Calculated properties

ωB97X-D3(BJ) gives gaseous SeBr4⁻ (doublet, anion of: selenium tetrabromide) a shortest center-to-ligand Se-Br distance of 2.474 angstrom, a maximum Se–Br distance (central atom to ligand) of 2.502 angstrom, a smallest Br–Se–Br bond angle of 89 ° and a θ_max(Br–Se–Br) of 167 °. ωB97X-D3(BJ) gives gaseous SeBr4⁺ (doublet, rearranged, cation of: selenium tetrabromide) a shortest d(Se–Br) of 2.226 angstrom.